When the molecular H2 interstitial defect in a-In2O3 (mean over sites beside voids) is calculated with DD-PBE0 + transition-state theory with r2SCAN prefactors (remark: a learned potential made the glass; not checked against measurements), the log10 of the lowest-barrier hop's rate per second (charge 0, H2 moves to another place, at 100 °C) is 1.6, the log10 of the lowest-barrier hop's rate per second (charge 0, H2 moves to another place, at 250 °C) is 4.8 and the log10 of the lowest-barrier hop's rate per second (charge 0, H2 moves to another place, at 400 °C) is 6.5.
When the recoil ejection of Cl from the surface of Cl-modified (100) Si (2×1 reconstruction, starting termination of one H per dimer atom, 0.8 Cl-for-H substitutions per nm²) (kick along the outward normal to the Cl atom, which has 1 Cl-Si bond to the surface and is outermost, 1.18 nm² cell at 0 K) is calculated with r2SCAN molecular dynamics (remark: this method missed its lab check on differences between elements' cohesive energies; from the kinematics of one elastic head-on hit from behind, so not a sputtering threshold), the minimum He ion energy to give the threshold recoil is 13.5 eV, the minimum Ne ion energy to give the threshold recoil is 5.33 eV, the minimum Ar ion energy to give the threshold recoil is 4.95 eV, the minimum Kr ion energy to give the threshold recoil is 5.90 eV, the minimum Xe ion energy to give the threshold recoil is 7.36 eV and the minimum electron energy to give the threshold recoil is 74.2 keV.
We ran RPBE//rev-vdW-DF2 on the surface reaction Al(CH3)3F_ads → Al(CH3)2F_ads + CH3_ads on Al3Ta(110), Al termination (remark: this method puts whole depositions too far uphill) and found that its reaction energy (each species adsorbed separately) is -0.36 eV.
We ran PBEsol on C [Fd-3m] (in shear on (111) along [11-2], other stresses relaxed) and found that its true shear stress (at 1.4% shear strain) is 6.87 GPa, its true shear stress (at 3.5% shear strain) is 16.8 GPa, its true shear stress (at 7% shear strain) is 32.5 GPa, its true shear stress (at 10.5% shear strain) is 46.7 GPa, its true shear stress (at 14% shear strain) is 59.3 GPa and its true shear stress (at 17.5% shear strain) is 70.3 GPa.